Within r2SCAN+rVV10, the band of the bend of CH bonded to two C and Ru (mixed with the C-C stretch of CH bonded to two C and Ru; the 3rd highest in wavenumber of 6 such; 2 modes per cell) at the reacting site after the step O-H* + RuCpEt(CO)2 → O-Ru(C5H5)(CO)2* + C2H6 on hydroxylated α-cristobalite SiO2(101) (single silanols, 4.9 OH/nm²) (cell area 1.6 nm²) (remark: not checked against measurements; the product may have lower forms) is found to have an I_IR per cell (E ⊥ surface) of 5.1 km/mol. an adsorbed layer of atomic nitrogen on the Si-terminated ZrSi2(021) surface (axes c < a < b, 9.8 N atoms/nm²) was studied in r2SCAN+rVV10 on rescaled rev-vdW-DF2 geometries (remark: the same calculation in rev-vdW-DF2 missed its lab check on pure metals; the layer reconstructs the surface, and other reconstructions may be lower), where its mean E_ads per N from NH3(g) with release of 3/2 H2(g), negative for exothermic adsorption equals -0.06 eV. Within PBEsol on rescaled r2SCAN geometries, an unsupported Ø 0.45 nm nanowire with [100] axial orientation, made of tetragonal Pt2Si in I4/mmm (4-atom Pt2Si2 repeat unit) (remark: this method missed its lab check on elements' work functions) is found to have a WF of 5.07 eV. Within ωB97M-V/SMD//B3LYP-D4, the first transition state in the aqueous cleavage of the Si-O bond of Si(OSiH3)(CH3)2-OSiH3 (a cluster model of a low-k organosilicate) by HF with HCl (3 further explicit waters, etchant at 1 mol/L, its parts already together, associative path; at this point: Si-F forms and 3 H transfers) is found to have a Wiberg bond index (WBI) for the Si-O bond to the departing group of 0.46, an intrinsic atomic orbital partial charge on the central silicon atom of 1.68 e, an IAO partial charge of the leaving oxygen atom of -0.93 e and a Wiberg index of the developing Si···F bond of 0.29.